Q: What does transition-state theory on r2SCAN+rVV10 give for the reaction MoOF4 → MoOF3* + F* at a full inhibitor layer of acetic acid (bound by AcOH + OH* → C2H3O2* + H2O; 3.4 per nm²), less one molecule per cell, on amorphous SiO2 surface bearing 4.1 OH groups per nm² (10 Pa gas pressure, 1.45 nm² cell) (remark: not checked against measurements; one patch of a glass that a learned potential made; the slab has a lower form; with estimated vibrations)?
A: The lg(A/s⁻¹) for the forward reaction of the adsorbed reactant, T = 400 °C is 13.2 and the log10 of the rate constant from the adsorbed state in s⁻¹ at 400 °C is 1.8.

Q: What does transition-state theory on r2SCAN+rVV10 give for the reaction RuCp2 → C10H9Ru* + H* (by C-H scission, with the H going to the surface's N; RuCp2 = bis(cyclopentadienyl)ruthenium) at a full inhibitor layer of 3-hexyne (bound by hexyne → C6H9* + ½ H2; 2.8 per nm²) on clean TiN (100) facet (10 Pa gas pressure, 1.78 nm² cell) (remark: not checked against measurements; a spectator ligand has slipped on or left its metal; an unconfirmed saddle; its electronic state is in doubt; with estimated vibrations)?
A: The lg(A/s⁻¹) for the forward reaction of the adsorbed reactant, T = 250 °C is 12.8 and the log10 of the rate constant from the adsorbed state in s⁻¹ at 250 °C is -17.5.

Task: estimate the transition-state theory on r2SCAN+rVV10 result for the reaction Hf(OtBu)4 → Hf(OtBu)3* + OtBu* (Hf(OtBu)4 = tetrakis(tert-butoxo)hafnium) at a full inhibitor layer of butanethiol (bound by BuSH → C4H9* + S* + ½ H2; 2.7 per nm²) on bare W(110) (1.48 nm² cell, gas at 10 Pa) (remark: not checked against measurements; the inhibitors move aside, over an unknown barrier; with estimated vibrations).
Answer: lg(A/s⁻¹) for the forward reaction of the adsorbed reactant, T = 250 °C 9.8 and log10 of the rate constant from the adsorbed state in s⁻¹ at 250 °C -20.9

Task: estimate the transition-state theory on r2SCAN+rVV10 result for the reaction [C6H4N3]* + Ru(tmm)(CO)3 → [C6H4N3]Ru(tmm)(CO)2* + CO (Ru(tmm)(CO)3 = tricarbonyl(trimethylenemethane)ruthenium) at a full inhibitor layer of benzotriazole (bound by benzotriazole + NH2* → C6H4N3* + NH3; 3.4 per nm²), less one molecule per cell, on amorphous Si3N4 with 4.3 NH2 and 4.3 NH per nm² (1.16 nm² cell, gas at 10 Pa) (remark: not checked against measurements; from a constrained structure, not a true saddle; its edge-sharing tetrahedra may be unusually reactive; one patch of a glass that a learned potential made; the slab has a lower form; with estimated vibrations).
Answer: lg(A/s⁻¹) for the forward reaction of the adsorbed reactant, T = 250 °C 13.5 and log10 of the rate constant from the adsorbed state in s⁻¹ at 250 °C -5.6

Task: estimate the transition-state theory on r2SCAN+rVV10 result for the reaction Hf(NEtMe)4 → Hf(NEtMe)3* + NEtMe* (Hf(NEtMe)4 = tetrakis(ethylmethylamido)hafnium) at a full inhibitor layer of bis(dimethylamino)dimethylsilane (bound by SiMe2(NMe2)2 → SiC6H17N2* + ½ H2; 1.9 per nm²) on Ru (0001), bare (10 Pa gas pressure, 1.57 nm² cell) (remark: not checked against measurements; an unconfirmed saddle; the inhibitors move aside, over an unknown barrier; with estimated vibrations).
Answer: lg(A/s⁻¹) for the forward reaction of the adsorbed reactant, T = 250 °C 9.7 and log10 of the rate constant from the adsorbed state in s⁻¹ at 250 °C -19.5

Q: What does transition-state theory on r2SCAN+rVV10 give for the reaction HfCp2Cl2 → Hf(C5H5)2Cl* + Cl* (HfCp2Cl2 = dichlorobis(cyclopentadienyl)hafnium) on Cu (111), bare (10 Pa gas pressure, 0.88 nm² cell) (remark: this method missed its lab check on sticking probabilities)?
A: The lg(A/s⁻¹) for the forward reaction of the adsorbed reactant, T = 250 °C is 12.2 and the log10 of the rate constant from the adsorbed state in s⁻¹ at 250 °C is 9.5.

Q: What does transition-state theory on r2SCAN+rVV10 give for the reaction [C2H5O]* + MoCl5 → Cl* + [C2H5O]MoCl4 at a full inhibitor layer of ethanol (bound by EtOH + OH* → C2H5O* + H2O; 5.9 per nm²) on amorphous HfO2 surface bearing 6.7 OH groups per nm² (10 Pa gas pressure, 1.19 nm² cell) (remark: not checked against measurements; an unconfirmed saddle; one patch of a glass that a learned potential made; with estimated vibrations)?
A: The lg(A/s⁻¹) for the forward reaction of the adsorbed reactant, T = 400 °C is 10.8 and the log10 of the rate constant from the adsorbed state in s⁻¹ at 400 °C is 2.9.

Task: estimate the transition-state theory on r2SCAN+rVV10 result for the reaction [C5H4N]* + Hf(NMe2)4 → NMe2* + [C5H4N]Hf(NMe2)3* (Hf(NMe2)4 = tetrakis(dimethylamido)hafnium) at a full inhibitor layer of pyridine (bound by pyridine → C5H4N* + ½ H2; 4.6 per nm²) on Mo (110), bare (10 Pa gas pressure, 1.54 nm² cell) (remark: not checked against measurements; a structure isn't fully relaxed; from a constrained structure, not a true saddle; with estimated vibrations).
Answer: lg(A/s⁻¹) for the forward reaction of the adsorbed reactant, T = 250 °C 9.1 and log10 of the rate constant from the adsorbed state in s⁻¹ at 250 °C -23.4